{"compound": "Cs4Mg3F10 (cesium magnesium fluoride)", "space_group": "No. 64", "system": "(111) surface plane", "method": "r2SCAN", "surface energy per unit area [J m-2]": 0.37}
{"compound": "Nb2VS9 (niobium vanadium sulfide)", "space_group": "No. 11", "system": "(001) surface plane", "method": "r²SCAN+rVV10", "surface energy per unit area [J m-2]": 0.35}
{"compound": "LiCo2Si (lithium cobalt silicide)", "space_group": "No. 225", "system": "(331) surface plane, no spin", "method": "r2SCAN", "surface energy per unit area [J m-2]": 2.36}
{"compound": "Mn-Rh-Ir compound MnRhIr", "space_group": "No. 123", "system": "(001) surface plane", "method": "r2SCAN", "surface energy per unit area [J m-2]": 2.48}
{"compound": "Y2PtAs2 (yttrium platinum arsenide)", "space_group": "No. 194", "system": "(10-14) surface plane", "method": "r2SCAN", "surface energy per unit area [J m-2]": 1.05}
{"compound": "Sc2BiTe (scandium bismuth telluride)", "space_group": "No. 57", "system": "(210) surface plane", "method": "r2SCAN", "surface energy per unit area [J m-2]": 0.75}
{"compound": "La2TiNbO3N3", "space_group": "No. 146", "system": "(10-14) surface plane", "method": "r2SCAN", "surface energy per unit area [J m-2]": 1.44}
{"compound": "Pd-Pt compound PdPt7", "space_group": "No. 225", "system": "(111) surface plane", "method": "r2SCAN", "surface energy per unit area [J m-2]": 1.68}
{"compound": "Cu3CdAs4 (copper cadmium arsenide)", "space_group": "No. 121", "system": "(114) surface plane", "method": "r²SCAN+rVV10", "remark": "perhaps lowered by a distortion", "surface energy per unit area [J m-2]": 0.21}
{"compound": "Fe-Ni compound Fe3Ni", "space_group": "No. 225", "system": "(311) surface plane", "method": "r2SCAN", "surface energy per unit area [J m-2]": 2.62}
{"compound": "Y2BiSe (yttrium bismuth selenide)", "space_group": "No. 194", "system": "(10-13) surface plane", "method": "r2SCAN", "surface energy per unit area [J m-2]": 0.83}
{"compound": "Ti-Mn-Fe compound Ti4Mn3Fe", "space_group": "No. 229", "system": "(310) surface plane", "method": "r2SCAN", "surface energy per unit area [J m-2]": 2.00}
{"compound": "Mn6PtSi", "space_group": "P-6m2", "system": "(11-20) surface", "method": "r2SCAN", "surface energy per unit area [J m-2]": 1.67}
{"compound": "Y-Mn-Co-Pb compound Y12MnCo4Pb", "space_group": "No. 71", "system": "(110) surface plane", "method": "r2SCAN", "remark": "perhaps lowered by a distortion", "surface energy per unit area [J m-2]": 1.07}
{"compound": "Sr2Th4H13", "space_group": "Pmmm", "system": "(021) surface", "method": "r2SCAN", "surface energy per unit area [J m-2]": 0.98}
{"compound": "Nb-Mo-Al-Bi compound Nb4Mo2AlBi", "space_group": "No. 47", "system": "(001) surface plane", "method": "r2SCAN", "surface energy per unit area [J m-2]": 2.04}
{"compound": "Na2BeO2", "space_group": "I-42d", "system": "(112) surface", "method": "r2SCAN", "remark": "may be polar", "surface energy per unit area [J m-2]": 0.41}
{"compound": "MnTh2N4 (manganese thorium nitride)", "space_group": "No. 139", "system": "(103) surface plane", "method": "PBEsol", "surface energy per unit area [J m-2]": 1.68}
{"compound": "Tb-Co-Cd compound Tb4CoCd", "space_group": "No. 216", "system": "(331) surface plane, no spin", "method": "r2SCAN", "surface energy per unit area [J m-2]": 1.18}
{"compound": "CoBrF", "space_group": "Pmn21", "system": "(010) surface", "method": "r²SCAN+rVV10", "surface energy per unit area [J m-2]": 0.12}
{"compound": "FePtSi (iron platinum silicide)", "space_group": "No. 62", "system": "(210) surface plane", "method": "r2SCAN", "surface energy per unit area [J m-2]": 1.46}
{"compound": "Si2B11P", "space_group": "Cm", "system": "(10-1) surface", "method": "r2SCAN", "remark": "may be polar", "surface energy per unit area [J m-2]": 2.82}
{"compound": "Fe9Ge (iron germanide)", "space_group": "No. 5", "system": "(100) surface plane, another cut", "method": "r2SCAN", "surface energy per unit area [J m-2]": 2.04}
{"compound": "MgAl2O4 spinel", "space_group": "Fd-3m", "system": "(110) surface", "method": "r2SCAN", "surface energy per unit area [J m-2]": 2.06, "measured": "MgAl2O4 (spinel, Fd-3m): mean surface energy = 1.8 J/m² (surface enthalpy, derived indirectly, oxide melt solution calorimetry)"}
{"compound": "Be19B2C9", "space_group": "No. 186", "system": "(0001) surface plane", "method": "r2SCAN", "surface energy per unit area [J m-2]": 1.52}
{"compound": "KFeO2", "space_group": "I-42d", "system": "(102) surface", "method": "r2SCAN", "surface energy per unit area [J m-2]": 1.06}
{"compound": "W2MnB2 (tungsten manganese boride)", "space_group": "No. 65", "system": "(010) surface plane", "method": "r2SCAN", "surface energy per unit area [J m-2]": 3.07}
{"compound": "AgMn2AlTe4", "space_group": "I-4", "system": "(102) surface", "method": "r²SCAN+rVV10", "surface energy per unit area [J m-2]": 0.48}
{"compound": "Ba6Ni3Sc2IrO18", "space_group": "R-3m", "system": "(01-12) surface", "method": "r²SCAN+U", "surface energy per unit area [J m-2]": 0.85}
{"compound": "Fe3Ni4", "space_group": "I4/mmm", "system": "(110) surface", "method": "r2SCAN", "surface energy per unit area [J m-2]": 2.15}
{"compound": "MnCoB (manganese cobalt boride)", "space_group": "No. 69", "system": "(113) surface plane", "method": "r2SCAN", "surface energy per unit area [J m-2]": 2.32}
{"compound": "V-Mn-Ru-Ga compound V3Mn3RuGa", "space_group": "No. 166", "system": "(10-10) surface plane", "method": "r2SCAN", "surface energy per unit area [J m-2]": 2.23}